First-principles data

Within PBE0@PBE, the (110) surface of zinc-blende CdS in F-43m (12.5 Å film) is found to have a calculated band gap of 3.15 eV. As measured, bulk CdS (sphalerite, F-43m) has a band gap of 2.42 eV (298 K).